DFT results

SevenNet-0+D3(BJ) (machine-learned potential) predicts that InScO3 (indium scandium oxide) (space group C2/m, monoclinic) has a bulk modulus of 137 GPa. PBE+D3(BJ) predicts that GaAl2P3 (gallium aluminum phosphide) (space group P3m1, trigonal) has a bulk modulus of 86 GPa.